DFT results

beta-Ga2O3 (C2/m), pair made of a Cl substitutional on O and a N substitutional on O by HSE06 (remark: shallow levels aren't counted) -> most negative thermodynamically stable charge state 0 e